Calculated properties

1. the aqueous cleavage of the Si-O bond of SiF3-OSi(NH2)3 (a cluster model of silicon oxynitride) by HF2⁻, 3 further explicit waters, etchant at 1 mol/L, an alternative to the lowest path found, associative path: ωB97M-V/SMD//B3LYP-D4 (remark: this method missed its lab check; rough, as a constrained structure stands in for a saddle) Gibbs energy barrier at 25 °C (largest rise from the reactants or any minimum reached first) 64.3 kJ/mol
2. H₃O⁺-assisted hydrolysis of Si(CH₃)₃–CH₃ (a cluster mimicking low-k organosilica) at the Si–C bond in water, 3 extra explicit H2O, [etchant] = 1 M, dissociative mechanism: DLPNO-CCSD(T)/CBS//B3LYP-D4 plus ωB97M-V/SMD solvation (remark: this method missed its lab check; probably too high, as the hydronium must stay beside the bond) Gibbs energy barrier at 25 °C (largest rise from the reactants or any minimum reached first) 166.1 kJ/mol, log10 of the Eyring rate per bond in s⁻¹ (25 °C, 1 mol/L of etchant) -16.3
3. Y–O bond cleavage in YF₂(H₂O)-OY(OH)₂(H₂O) (a cluster model of Y₂O₃) by HF in aqueous solution, 3 addl. explicit H2O, 1 M etchant, alt. path (not lowest found), ligand association at the metal first: PBE0-D3(BJ)/SMD//B3LYP-D4 (remark: this method missed its lab check; the metal has fewer neighbors than in many solids, so may react far more easily than its film; the metal may hold too few waters; ωB97M-V's barriers on metals are below measured ones; forms with a further bridge, which can be much lower, were left out) Gibbs energy barrier at 25 °C (largest rise from the reactants or any minimum reached first) 39.0 kJ/mol
4. acid attack by aqueous H₃O⁺ that hydrolyzes the Si-N bond of the Si oxynitride model cluster Si(NHSiH₃)(OSiH₃)(OH)-NHSiH₃, microsolvated by 3 additional waters, etchant at 1 mol L⁻¹, second alternative to the lowest-energy path found, associative mechanism: LC-ωPBE-D3(BJ)/SMD//B3LYP-D4 (remark: this method missed its lab check; ωB97M-V's Si-N barriers are far below those from measured etch rates) Gibbs energy barrier at 25 °C (largest rise from the reactants or any minimum reached first) 55.2 kJ/mol
5. aqueous cleavage of the Si-O bond of SiH2(OH)-OSiH3 (a cluster model of hydrogen silsesquioxane) by water (helped by H3PO4), explicit solvation by 3 further H2O, 1 mol dm⁻³ etchant, direct mechanism involving no adduct, as an alternative to the lowest route found: LC-ωPBE-D3(BJ)/SMD//B3LYP-D4 (remark: this method missed its lab check) Gibbs energy barrier at 25 °C (largest rise from the reactants or any minimum reached first) 76.0 kJ/mol
6. aqueous oxidation of the Si-Si bond of SiH3-SiH3 (a cluster model of silicon) by H2O2 with HCl, 3 additional explicit water molecules, 1 M preassociated etchant, single-step oxidation: ωB97M-V/C-PCM//B3LYP-D4 (remark: this method missed its lab check) Gibbs energy barrier at 25 °C (largest rise from the reactants or any minimum reached first) 140.9 kJ/mol, log10 of the Eyring rate per bond in s⁻¹ (25 °C, 1 mol/L of preassociated etchant) -11.9
7. Mo–O bond-breaking reaction of the MoO₃ model cluster MoO₂(OH)-OMoO₂OH with AcOH in water, plus 3 explicit H2O, etchant conc. 1 M, route beginning with attachment of the incoming group to the metal: ωB97M-V/SMD//B3LYP-D4 (remark: this method missed its lab check; rough, as its top isn't a saddle; B3LYP-D4 and ωB97M-V disagree, so the saddle may be misplaced; the metal has fewer neighbors than in many solids, so may react far more easily than its film; the metal may hold too few waters; ωB97M-V's barriers on metals are below measured ones; forms with a further bridge, which can be much lower, were left out) Gibbs energy barrier at 25 °C (largest rise from the reactants or any minimum reached first) 67.3 kJ/mol, log10 of the Eyring rate per bond in s⁻¹ (25 °C, 1 mol/L of etchant) 1.0
8. Si–O bond-breaking reaction of the SiO₂ model cluster Si(OH)₂F-OSi(OH)₃ with AcOH in water, 1 M etchant, 3 more waters treated explicitly, associative channel: ωB97M-V/SMD//B3LYP-D4 (remark: this method missed its lab check) Gibbs energy barrier at 25 °C (largest rise from the reactants or any minimum reached first) 70.9 kJ/mol, log10 of the Eyring rate per bond in s⁻¹ (25 °C, 1 mol/L of etchant) 0.4, log10 of the second-order Eyring rate constant per bond in L mol⁻¹ s⁻¹ (25 °C, dilute limit) 0.4
9. aqueous oxidation of the Si-Si bond of SiH(SiH3)2-SiH3 (a cluster model of silicon) by H2O2 with H3O⁺, 3 additional explicit water molecules, 1 M preassociated etchant, single-step oxidation: LC-ωPBE-D3(BJ)/SMD//B3LYP-D4 (remark: this method missed its lab check) Gibbs energy barrier at 25 °C (largest rise from the reactants or any minimum reached first) 165.1 kJ/mol, log10 of the Eyring rate per bond in s⁻¹ (25 °C, 1 mol/L of preassociated etchant) -16.1
10. the aqueous cleavage of the Si-H bond of Si(SiH3)3-H (a cluster model of silicon) by HF with HCl, 3 further explicit waters, etchant at 1 mol/L, its parts already together, direct path with no adduct: LC-ωPBE-D3(BJ)/SMD//B3LYP-D4 (remark: this method missed its lab check) Gibbs energy barrier at 25 °C (largest rise from the reactants or any minimum reached first) 99.7 kJ/mol, log10 of the Eyring rate per bond in s⁻¹ (25 °C, 1 mol/L of preassociated etchant) -4.7
11. the aqueous cleavage of the Si-N bond of Si(NH2)2(OH)-NHSiH3 (a cluster model of silicon nitride) by H2SO4, 3 further explicit waters, etchant at 1 mol/L, its parts already together, associative path: r2SCAN-D4/SMD//B3LYP-D4 (remark: this method missed its lab check; probably overstates the barrier, as another protonated group would leave first; ωB97M-V's Si-N barriers are far below those from measured etch rates) Gibbs energy barrier at 25 °C (largest rise from the reactants or any minimum reached first) 40.7 kJ/mol, log10 of the Eyring rate per bond in s⁻¹ (25 °C, 1 mol/L of preassociated etchant) 5.7
12. the aqueous cleavage of the Si-C bond of Si(OH)3-C(SiH3)3 (a cluster model of SiC or SiCO) by F⁻, 3 further explicit waters, etchant at 1 mol/L, associative path: ωB97M-V/C-PCM//B3LYP-D4 (remark: this method missed its lab check) Gibbs energy barrier at 25 °C (largest rise from the reactants or any minimum reached first) 69.5 kJ/mol, log10 of the Eyring rate per bond in s⁻¹ (25 °C, 1 mol/L of etchant) 0.6
13. Si–Ge bond cleavage in SiH₃-GeH₃ (a cluster model of SiGe) by F⁻ in aqueous solution, 1 M etchant, 3 more waters treated explicitly, associative channel: LC-ωPBE-D3(BJ)/SMD//B3LYP-D4 (remark: this method missed its lab check; ωB97M-V's barriers for Ge and SiGe are far above those from measured etch rates) Gibbs energy barrier at 25 °C (largest rise from the reactants or any minimum reached first) 89.3 kJ/mol, log10 of the Eyring rate per bond in s⁻¹ (25 °C, 1 mol/L of etchant) -2.9
14. P-O cleavage in PO(OH)₂-OPO(OH)₂ (cluster model of PSG, etchant: HF, solvent: water), 1 M etchant, 3 more waters treated explicitly, associative channel: r2SCAN-D4/SMD//B3LYP-D4 (remark: this method missed its lab check) Gibbs energy barrier at 25 °C (largest rise from the reactants or any minimum reached first) 84.4 kJ/mol, log10 of the Eyring rate per bond in s⁻¹ (25 °C, 1 mol/L of etchant) -2.0
15. aqueous cleavage of the Si-C bond of Si(OH)3-CH2SiH3 (a cluster model of SiC or SiCO) by HF with H3O⁺, +3 explicit H2O, [preassociated etchant] = 1 M, direct path, no adduct, not the lowest found: r2SCAN-D4/SMD//B3LYP-D4 (remark: this method missed its lab check) Gibbs energy barrier at 25 °C (largest rise from the reactants or any minimum reached first) 134.8 kJ/mol
16. Si(OH)₃-OGe(OH)₃ + HF + H₃O⁺ reaction (aqueous, Si-O cleavage, SiGe oxide cluster model), associative route in 1 M pre-associated etchant with 3 extra explicit solvent waters: r2SCAN-D4/SMD//B3LYP-D4 (remark: this method missed its lab check) Gibbs energy barrier at 25 °C (largest rise from the reactants or any minimum reached first) 50.1 kJ/mol, log10 of the Eyring rate per bond in s⁻¹ (25 °C, 1 mol/L of preassociated etchant) 4.0
17. the aqueous cleavage of the Ge-Sn bond of GeH2(OH)-SnH3 (a cluster model of GeSn) by water, 3 further explicit waters, in pure water, an alternative to the lowest path found, direct path with no adduct: ωB97M-V/SMD//B3LYP-D4 (remark: this method missed its lab check) Gibbs energy barrier at 25 °C (largest rise from the reactants or any minimum reached first) 121.7 kJ/mol
18. Si-Ge bond breaking by H2O in the water-solvated SiH(OH)₂-GeH₃ cluster model of SiGe, model with 3 extra explicit waters, reacting associatively in pure water: ωB97M-V/SMD//B3LYP-D4 (remark: this method missed its lab check; a lower path may exist; ωB97M-V's barriers for Ge and SiGe are far above those from measured etch rates) Gibbs energy barrier at 25 °C (largest rise from the reactants or any minimum reached first) 74.4 kJ/mol, log10 of the Eyring rate per bond in s⁻¹ (25 °C, in pure water) -0.2
19. the aqueous cleavage of the Si-O bond of Si(OH)F2-OH by OH⁻, 3 further explicit waters, etchant at 1 mol/L, an alternative to the lowest path found, associative path: r2SCAN-D4/SMD//B3LYP-D4 (remark: this method missed its lab check) Gibbs energy barrier at 25 °C (largest rise from the reactants or any minimum reached first) 63.5 kJ/mol
20. aqueous cleavage of the Si-O bond of Si(CH2SiH3)(OH)2-OSiH3 (a cluster model of a low-k film or a silane's monolayer) by HF with H3O⁺, associative alternative to the most favorable pathway found, 1 M etchant as a preformed complex, 3 added explicit waters: r2SCAN-D4/SMD//B3LYP-D4 (remark: this method missed its lab check) Gibbs energy barrier at 25 °C (largest rise from the reactants or any minimum reached first) 64.1 kJ/mol
21. Ge–O bond cleavage in Ge(OH)₃-OSiH₃ (a cluster model of SiGe oxide) by HBr in aqueous solution, associative route in 1 M pre-associated etchant with 3 extra explicit solvent waters: ωB97M-V/SMD//B3LYP-D4 (remark: this method missed its lab check) Gibbs energy barrier at 25 °C (largest rise from the reactants or any minimum reached first) 43.4 kJ/mol, log10 of the Eyring rate per bond in s⁻¹ (25 °C, 1 mol/L of preassociated etchant) 5.2
22. Si nitride Si-N bond cleavage by HF + H₃O⁺ (Si(OH)F₂-NHSiH₃ cluster, water as solvent), associative alternative to the most favorable pathway found, 1 M etchant as a preformed complex, 3 added explicit waters: ωB97M-V/SMD//B3LYP-D4 (remark: this method missed its lab check; rough, as a constrained structure stands in for a saddle; ωB97M-V's Si-N barriers are far below those from measured etch rates) Gibbs energy barrier at 25 °C (largest rise from the reactants or any minimum reached first) 48.0 kJ/mol
23. Ge-H bond cleavage in GeH(SiH₃)F-H (SiGe cluster model) by aqueous HF, 1 M etchant, 3 more waters treated explicitly, associative channel: PBE0-D3(BJ)/SMD//B3LYP-D4 (remark: this method missed its lab check; ωB97M-V's barriers for Ge and SiGe are far above those from measured etch rates) Gibbs energy barrier at 25 °C (largest rise from the reactants or any minimum reached first) 117.1 kJ/mol, log10 of the Eyring rate per bond in s⁻¹ (25 °C, 1 mol/L of etchant) -7.7
24. aqueous cleavage of the Si-O bond of Si(OH)-O at a corner of the cage Si4O6, whose other corners bear H (a cluster model of SiO2) by water, extra explicit H2O: 3, medium: pure water, path: associative, not the lowest found: r2SCAN-D4/SMD//B3LYP-D4 (remark: this method missed its lab check) Gibbs energy barrier at 25 °C (largest rise from the reactants or any minimum reached first) 57.8 kJ/mol
25. aqueous cleavage of the B-N bond of B(OH)2-NHBH2 (a cluster model of boron nitride) by water, model with 3 extra explicit waters, reacting associatively in pure water: ωB97M-V/SMD//B3LYP-D4 (remark: this method missed its lab check; a lower path may exist) Gibbs energy barrier at 25 °C (largest rise from the reactants or any minimum reached first) 106.2 kJ/mol, log10 of the Eyring rate per bond in s⁻¹ (25 °C, in pure water) -5.8
26. reaction in water in which HO₂⁻ oxidizes the Ge-H bond of GeH₂(SiH₃)-H (a molecular model of SiGe), 3 additional explicit water molecules, 1 M etchant, single-step oxidation: ωB97M-V/C-PCM//B3LYP-D4 (remark: this method missed its lab check; B3LYP-D4 and ωB97M-V disagree, so the saddle may be misplaced; probably too high, as this functional overestimates saddles with a long O-O bond; ωB97M-V's barriers for Ge and SiGe are far above those from measured etch rates) Gibbs energy barrier at 25 °C (largest rise from the reactants or any minimum reached first) 145.7 kJ/mol, log10 of the Eyring rate per bond in s⁻¹ (25 °C, 1 mol/L of etchant) -12.7
27. aqueous cleavage of the B-O bond of B(OH)2-OPO(OH)2 (a cluster model of borophosphosilicate glass) by OH⁻, 1 M etchant, 3 more waters treated explicitly, associative channel: r2SCAN-D4/SMD//B3LYP-D4 (remark: this method missed its lab check) Gibbs energy barrier at 25 °C (largest rise from the reactants or any minimum reached first) 28.1 kJ/mol, log10 of the Eyring rate per bond in s⁻¹ (25 °C, 1 mol/L of etchant) 7.9
28. the aqueous cleavage of the Si-Si bond of Si(OH)3-SiH3 (a cluster model of silicon) by water (helped by HF), 3 further explicit waters, etchant at 1 mol/L, an alternative to the lowest path found, associative path: ωB97M-V/SMD//B3LYP-D4 (remark: this method missed its lab check; a structure keeps a stray imaginary mode) Gibbs energy barrier at 25 °C (largest rise from the reactants or any minimum reached first) 111.2 kJ/mol
29. aqueous Si-Si bond oxidation with H₂O₂ as the oxidant in the SiH₂(OH)-Si(SiH₃)₂GeH₃ cluster used to model SiGe, microsolvated by 3 additional H2O, c(etchant) = 1 mol/L, oxidation in multiple steps: LC-ωPBE-D3(BJ)/SMD//B3LYP-D4 (remark: this method missed its lab check) Gibbs energy barrier at 25 °C (largest rise from the reactants or any minimum reached first) 107.7 kJ/mol, log10 of the Eyring rate per bond in s⁻¹ (25 °C, 1 mol/L of etchant) -6.1
30. SiH-NH + OH⁻ reaction (aq, Si–N cleavage, corner site of the Si₄(NH)₆ cage model of silicon nitride, other corners bearing H), 1 M etchant, 3 more waters treated explicitly, associative channel: ωB97M-V/SMD//B3LYP-D4 (remark: this method missed its lab check; ωB97M-V's Si-N barriers are far below those from measured etch rates) Gibbs energy barrier at 25 °C (largest rise from the reactants or any minimum reached first) 45.1 kJ/mol, log10 of the Eyring rate per bond in s⁻¹ (25 °C, 1 mol/L of etchant) 4.9, log10 of the second-order Eyring rate constant per bond in L mol⁻¹ s⁻¹ (25 °C, dilute limit) 4.9
31. the aqueous cleavage of the Si-N bond of Si(NH2)2-NH in the ring Si(NH2)2NH(SiH2NH)2 (a cluster model of silicon nitride) by acid hydrolysis with H3O⁺, 3 further explicit waters, etchant at 1 mol/L, an alternative to the lowest path found, associative path: ωB97M-V/SMD//B3LYP-D4 (remark: this method missed its lab check; ωB97M-V's Si-N barriers are far below those from measured etch rates) Gibbs energy barrier at 25 °C (largest rise from the reactants or any minimum reached first) 37.2 kJ/mol
32. W–O bond cleavage in WO₂(OH)-OWO₂OH (a cluster model of WO₃) by HF in aqueous solution, 3 addl. explicit H2O, 1 M etchant, alt. path (not lowest found), ligand association at the metal first: PBE0-D3(BJ)/SMD//B3LYP-D4 (remark: this method missed its lab check; the metal has fewer neighbors than in many solids, so may react far more easily than its film; the metal may hold too few waters; ωB97M-V's barriers on metals are below measured ones; forms with a further bridge, which can be much lower, were left out) Gibbs energy barrier at 25 °C (largest rise from the reactants or any minimum reached first) 54.2 kJ/mol